{"formula": "gas-phase dissociative electron attachment e⁻ + BH2(OMe) → BH(OMe)⁻ + H", "xc": "PBE0-D3(BJ)//ωB97X-D3(BJ)", "remark": "not checked against measurements", "0 K thermochemical threshold energy [eV]": 4.26}
{"formula": "amorphous InGaZnO₄ cooled from the melt at 3 K/ps", "case": "Zn atom (bonded to 4 O; to 5 O without the defect; 3.65 Å from the defect) at an O vacancy (charge +2; the missing O was bonded to 1 Ga and 2 Zn; nearest metals Ga at 2.0 Å, Zn at 2.1 Å, Zn at 2.7 Å, Ga at 3.1 Å and Ga at 3.1 Å)", "xc": "LAK on r2SCAN geometries", "remark": "such values missed their lab check; a learned potential made the glass; the structure isn't a minimum in HSE06; includes a lasting rearrangement of the glass", "⁶⁷Zn quadrupole coupling constant (C_Q) [MHz]": -10.9}
{"formula": "gas-phase dissociation SnMe2Br2⁻ → SnMe2Br + Br⁻", "xc": "ωB97M-V//ωB97X-D3(BJ)", "remark": "not checked against measurements", "energy of dissociation at 0 K [eV]": 1.50}
{"formula": "α-cristobalite SiO2(101) with 4.9 single silanols per nm²", "case": "band of the C-C stretch of CH bonded to two C (mixed with the bend of CH bonded to two C; the highest in wavenumber of 4 such; 2 modes per cell) at the reacting site after the step O-H* + SiPh(OMe)3 → O-SiPh(OMe)2* + MeOH, 1.6 nm² cell", "xc": "r2SCAN+rVV10", "remark": "not checked against measurements; the product may have lower forms", "infrared band strength per cell for out-of-plane polarisation [km/mol]": 3.2}
{"formula": "reaction HCOOH* → HCO* + OH* on Ru(0001) precovered with 1.3 (EtCp) per nm²", "case": "supercell area of 1.59 nm²", "xc": "harmonic transition-state theory on RPBE//rev-vdW-DF2", "200 °C forward rate constant, log10(k/s⁻¹)": 7.2, "300 °C forward rate constant, log10(k/s⁻¹)": 8.0, "400 °C forward rate constant, log10(k/s⁻¹)": 8.6}
{"formula": "aqueous conversion of [Sn(NH2OH)(H2O)5]²⁺ (distorted pentagonal pyramidal, singlet, ligand bound by 1 O on N, protonated at amine N) to [Sn(NH2OH)(H2O)3]²⁺ (seesaw, singlet, ligand bound by 1 O on N, protonated at amine N)", "case": "balanced by liquid water; ligand, in any protonation state: hydroxylamine", "xc": "ωB97M-V/SMD//B3LYP-D4 with no outer waters", "remark": "not checked against measurements", "standard free energy change ΔG° at 25 °C [kJ/mol]": -7.0}
{"formula": "cyclo[C(CHCH)CHCHCHCH]* + * → cyclo[C(CCH)CHCHCHCH]* + H* over Mo(110)", "xc": "harmonic transition-state theory on RPBE//rev-vdW-DF2", "200 °C forward rate constant, log10(k/s⁻¹)": 7.5, "300 °C forward rate constant, log10(k/s⁻¹)": 8.4, "400 °C forward rate constant, log10(k/s⁻¹)": 9.1, "log10 k_b (s⁻¹ per site, unit coverages) at 300 °C": 4.3}
{"formula": "the gas-phase dissociation RhCl2(OH) → RhCl2 + OH", "xc": "r2SCAN-D4//ωB97X-D3(BJ)", "remark": "not checked against measurements; a ground state's spin is unsure", "bond dissociation energy at 0 K [eV]": 2.43}
{"formula": "amorphous Si3N4 with 4.3 NH2 and 4.3 NH per nm²", "case": "reaction [C5HF6O2]* + RuO4 → [C5HF6O2]O2RuO2* at a full inhibitor layer of hexafluoroacetylacetone (enol) (bound by Hhfac + NH2* → C5HO2F6* + NH3; 1.7 per nm²), less one molecule per cell,, 1.16 nm² cell", "xc": "rev-vdW-DF2//r2SCAN+rVV10", "remark": "not checked against measurements; its edge-sharing tetrahedra may be unusually reactive; one patch of a glass that a learned potential made; the slab has a lower form", "saddle-point energy relative to the isolated reactants [eV]": 0.02, "activation barrier from the adsorbed state [eV]": 0.66, "ΔE_rxn (separated reactants → adsorbed products) [eV]": -1.08}
{"formula": "3C-silicon carbide", "sg": "F4̄3m", "case": "fluorine substitutional on carbon (F_C), q = +3", "xc": "DFT-HSE06", "remark": "rough, as a distortion around the defect is nearly unstable", "on-site force constant of F along the softest direction [eV/Å²]": 3.3, "on-site force constant of F along the intermediate principal axis [eV/Å²]": 3.3, "maximum principal value of the onsite force-constant tensor Φ_ii of the fluorine atom [eV/Å²]": 4.0}
{"formula": "aqueous [MoO3(C6H4NO2)(H2O)]⁻", "case": "distorted octahedral, singlet, ligand bound by 1 carboxyl O and 1 ring N; ligand, in any protonation state: picolinate", "xc": "ωB97M-V/SMD//B3LYP-D4 with no outer waters", "E_HOMO [eV]": -10.007, "E(LUMO) (may correspond to a diffuse state) [eV]": 0.048, "implicit solvation energy [kJ/mol]": -334.4, "dipole moment μ about the centre of mass [D]": 15.59}
{"formula": "freestanding (011)-oriented monoclinic Hf₀.₅Zr₀.₅O₂ (P21/c) thin film with a thickness of 8 cation layers", "case": "Hf and Zr planes interleaved one by one, +3% applied biaxial strain, both faces bare", "xc": "r2SCAN+rVV10", "remark": "this method missed its lab check", "cation interlayer relaxation Δd_1,2 vs. bulk (counted from the higher-E_vac surface) [%]": -21.3, "cation interlayer relaxation Δd_2,3 vs. bulk (counted from the higher-E_vac surface) [%]": 7.9, "cation interlayer relaxation Δd_3,4 vs. bulk (counted from the higher-E_vac surface) [%]": -4.8, "cation interlayer relaxation Δd_4,5 vs. bulk (counted from the higher-E_vac surface) [%]": 2.6, "cation interlayer relaxation Δd_5,6 vs. bulk (counted from the higher-E_vac surface) [%]": -4.8, "cation interlayer relaxation Δd_6,7 vs. bulk (counted from the higher-E_vac surface) [%]": 8.5}
{"formula": "antipolar Pbca phase of HfO₂", "case": "in-plane cell vectors of the polar phase's (101) plane scaled by -1% biaxial strain, own orientation of lowest energy", "xc": "DFT-PBEsol", "remark": "not checked against measurements", "ΔE vs. polar Pca21 film [meV per formula unit]": -20.6}
{"formula": "L12 Ir₃Ta", "xc": "DFT-r2SCAN", "remark": "not checked against measurements", "squared intraband plasma frequency in energy units, ħ²ω_p² [eV²]": 28.9}
{"formula": "amorphous 3:1:1 indium-gallium-zinc oxide", "case": "In atom (bonded to 6 O; 3.87 Å from the defect) at interstitial H (charge -1; as a hydroxyl; nearest metals In at 2.6 Å, In at 2.6 Å, In at 3.2 Å, Ga at 3.3 Å and Zn at 3.7 Å)", "xc": "DFT-r2SCAN", "remark": "such values missed their lab check, which had only other elements; a learned potential made the glass; metals trap two of the electrons, and in HSE06 such forms are almost never as stable as charge +1", "indium-115 quadrupolar coupling C_Q [MHz]": -199, "electric-field-gradient (EFG) asymmetry η": 0.89}
{"formula": "gaseous Hf(EtCp)⁻", "case": "triplet, anion of: (ethylcyclopentadienyl)hafnium", "xc": "r2SCAN-D4//ωB97X-D3(BJ)", "remark": "a ground state's spin is unsure", "relative electronic energy of the singlet (triplet = 0) [eV]": 0.32}
{"formula": "alpha-gallium nitride", "case": "nitrogen on the gallium site (N_Ga), charge +3, spin 1/2, about Cs symmetry, nucleus: N with 3 Ga at 1.92 to 1.95 Å, with the most spin", "xc": "DFT-HSE06", "N_p↑ − N_p↓ in the atom's PAW sphere [electrons]": 0.546}
{"formula": "amorphous 5:1:6 indium-gallium-zinc oxide", "case": "Zn atom (neighbours O at 1.94, 1.97, 1.97 and 2.10 Å; nearest metal In at 3.05 Å; 2.45 Å from the defect) at interstitial H (charge +1; as a hydroxyl; nearest metals Zn at 2.3 Å, Zn at 2.5 Å, In at 2.5 Å, In at 2.7 Å and In at 2.9 Å)", "xc": "LAK ΔSCF on r2SCAN geometries", "remark": "not checked against measurements; a learned potential made the glass; without the cell's charged background, about 0.2 eV higher per unit of positive charge", "ΔBE(Zn 2p) relative to the Zn mean in the defect-free film [eV]": 0.61}
{"formula": "fluorine-functionalized amorphous Al₂O₃ at a coverage of 7.2 F/nm²", "case": "reaction F* + MoOCl4 → Cl* + MoOFCl3, surface cell area 1.11 nm²", "xc": "optB88-vdW//r2SCAN+rVV10", "remark": "r2SCAN+rVV10 missed its lab check on barriers; a lower path may exist; includes a rearrangement of the surface; one patch of a glass that a learned potential made; the slab has a lower form", "activation barrier from the adsorbed state [eV]": 1.00}
{"formula": "gaseous Ni(CO)3(NH3)⁻", "case": "doublet, in loosely held pieces, anion of: amminetricarbonylnickel", "xc": "ωB97X-D3(BJ)", "shortest nickel–carbon distance [angstrom]": 1.768, "nickel–nitrogen distance [angstrom]": 3.631}
{"formula": "H-passivated Si₀.₅Ge₀.₅(001)-(2×1) strained to the Si lattice constant (−2.0%)", "case": "reaction SiCl2(g) + H* → SiHCl2* (insertion in a surface bond) at a surface Si atom, 2.36 nm² supercell", "xc": "RPBE//r2SCAN+rVV10", "remark": "not checked against measurements; one random arrangement of the alloy", "activation energy from the adsorbed state [eV]": 0.45, "energy of the transition state above the separated reactants [eV]": 0.73, "reverse barrier height E_b,rev [eV]": 1.91, "max(E_j − E_i) over all states i and later states j of the reaction path [eV]": 0.73}
{"formula": "otherwise H-terminated Si(110)", "case": "gain peak (mostly the antisymmetric stretch of H bonded to Ge and Si) in the infrared difference spectrum (after less before, reacting groups only, field normal to the surface, 20 cm-1 line width) of the step GeH3* → GeH* + H2(g) (at two bonded surface atoms (Si-GeH3 and Si-H)), 1.3 nm² surface cell", "xc": "r2SCAN+rVV10", "remark": "not checked against measurements; this method's intensities are noisy on Si and Ge, and weak ones by twofold or more; the product may have lower forms", "gain in integrated IR intensity per cell, taken as that of one line of matching height [km/mol]": 35}
{"formula": "zinc blende gallium arsenide", "case": "hydrogen substitutional on arsenic (H_As), q = -2, H relaxed off-site to a vacancy–interstitial-like geometry, no electron–phonon scattering, defect density 1e20 cm⁻³", "xc": "PBEsol (partly with r2SCAN force constants) + T-matrix and Boltzmann transport", "remark": "the same calculation in r2SCAN missed its lab check on dopants that give free carriers; the defect's scattering is probably a little low; may not be converged in the phonon mesh; from a small supercell, whose images affect the defect strongly; rough, as an atom is too loosely held to be harmonic; rough, as it relaxed to another structure than r2SCAN's; that move may be an artifact of one k-point; rough, as its distortion may be an artifact of one k-point", "lattice thermal conductivity κ_L at 300 K for a boundary mean free path of 20 nm [W/(m K)]": 3.81, "lattice thermal conductivity κ_L at 300 K for a boundary mean free path of 100 nm [W/(m K)]": 5.81, "lattice thermal conductivity κ_L at 300 K for a boundary mean free path of 1000 nm [W/(m K)]": 7.33}
{"formula": "formation of SiH₂* and an adsorbed bromine atom from SiH₂Br* on silicon-terminated C49-type TiSi₂(021) (Miller indices for a < c < b)", "xc": "optB88-vdW//rev-vdW-DF2", "remark": "the same calculation in rev-vdW-DF2 missed its lab check", "E_TS − E_IS, with the adsorbed reactant as initial state [eV]": 0.68}
{"formula": "dangling bond of Si3≡Si• type near the Si(001)/HfO₂ interface", "case": "0.7 Å into the Si from interface 2, the lower (001) face of Si against HfO2, total charge 0, reaction: Si• + HCl → Si-Cl + H", "xc": "DFT-HSE06", "remark": "one path at one site in one model; the bonds that change differ from those named; the released atom ends up bonded, not free; an end point may not be fully relaxed; not checked against measurements", "initial-state energy relative to the isolated neutral dangling bond and gas-phase HCl [eV]": 0.50, "TS energy referenced to the separated reactants, neutral dangling bond and gas-phase HCl [eV]": 0.64, "ΔE_rxn (separated reactants → separated products) [eV]": 0.42}
{"formula": "titanium nitride", "sg": "Fm3̄m", "case": "ruthenium diffusing by the vacancy mechanism, on the Ti sublattice, in a pair with one Ti vacancy", "xc": "DFT-r2SCAN", "remark": "not checked against measurements", "solute–vacancy binding enthalpy at 0 K (positive when the pair is bound) [eV]": 0.29}
{"formula": "a parallel bilayer of BN with its upper layer shifted 1/6 of the cell's long diagonal from Ab Ab stacking", "case": "at -2% biaxial strain, sites lettered from the bottom, anions in capitals, Ab Bc is at 1/3", "xc": "r2SCAN+rVV10", "remark": "not checked against measurements", "energy relative to Ab Bc stacking [meV per unit cell]": 14.37, "interlayer separation measured between the facing planes of atoms [angstrom]": 3.423, "electrostatic potential jump from the vacuum below to the vacuum above [mV]": 25.0}
{"formula": "wurtzite AlN with Nd on 4.17% of the cation sites", "case": "stress-free, one quasi-random Al46Nd2N48 cell", "xc": "r2SCAN+rVV10", "mean Bader charge on Al atoms [e]": 2.50, "mean Bader charge on Nd atoms [e]": 1.85, "mean Bader charge on N atoms [e]": -2.47}
{"formula": "gaseous W(CO)2(NH3)", "case": "name: amminedicarbonyltungsten", "xc": "ωB97M-V//ωB97X-D3(BJ)", "remark": "not checked against measurements", "vertical ionization energy [eV]": 6.50, "adiabatic ionization energy (AIE) [eV]": 6.23, "adiabatic electron affinity [eV]": 0.67, "VDE (anion) [eV]": 1.03}
{"formula": "the reaction SiH2Cl* → SiHCl* + H* on Si-terminated MnP-type RhSi(011) (axes b < a < c)", "xc": "RPBE//rev-vdW-DF2", "E_TS − E_IS, with the adsorbed reactant as initial state [eV]": 0.37}
{"formula": "bare Ir(111) surface", "case": "C atom (bonded to 3 C and Ru; one of 2 alike) of intact adsorbed Ru(EtCp)2, coverage 0.98 × 10¹⁴ cm⁻²", "xc": "r2SCAN+rVV10", "remark": "partly dissociated, with a bond stretched by over 18%; at best metastable, as a reacted form is lower", "lower end of the C–C bond-length range [angstrom]": 1.42, "longest C–C bond [angstrom]": 1.50, "d_C-Ru [angstrom]": 2.23, "height h above the top non-H atom of the adsorbate-free slab [angstrom]": 4.8}
{"formula": "Mo((CH3)3CN)2(HN(CH3)2)(N(CH3)2)(NH) adsorbed on Mo/N-terminated β-Mo2N(001)", "xc": "optB88-vdW//rev-vdW-DF2", "remark": "the same calculation in rev-vdW-DF2 missed its lab check", "formation energy taking Mo(s), CH₄(g), NH₃(g) and H₂(g) as the reference states [eV]": 4.82}